Calculated properties

Task: estimate the HSE result for a (10-10) film of Ca2Pd4InSn (about 8 Å thick).
Answer: DOS within ~0.2 eV of E_F 0.397 states/eV per atom

Task: estimate the DFT-LDA result for As substituting for Se in CdHg3Se4 (I-42m) (1 in 16) (remark: doubtful: it includes the strain energy of another functional's geometry).
Answer: substitution energy E_sub 1.21 eV

Q: What does PET-OMAD-S (machine-learned potential) give for Mg₂La₂Sb₂N (I4/mmm, tetragonal)?
A: The atomic volume is 23.3 Å³ per atom.

Q: What does r2SCAN+D3(BJ) give for Si_In (site 2 of 2) in In₂Te₅(I) (12.5% Si doping)?
A: The calculated width of the largest electronic gap close to E_F is 0.665 eV and the calculated E_gap (HOMO-LUMO) is 0.000 eV.

Task: estimate the r²SCAN result for Y₂InSn₂ (P4/mbm, tetragonal).
Answer: a 7.811 Å and unit cell dimension c 4.420 Å

Q: What does DFT-LDA give for the (110) surface plane of CaBiS₂Br (C2/m, monoclinic) (thickness t = 7.7 Å)?
A: The IP is 6.22 eV.

Task: estimate the GGA-PBEsol result for Ti₄NiGe₃ (I4/mcm, tetragonal) (remark: without LO-TO splitting).
Answer: highest Γ-point phonon frequency 346 cm⁻¹

Q: What does Hartree-Fock give for Pb_Ga in Sr₃Ga₃Si₂SbO₁₄ (P321, trigonal) (1 in every 6 substituted)?
A: The calculated E_gap (HOMO-LUMO) is 8.441 eV.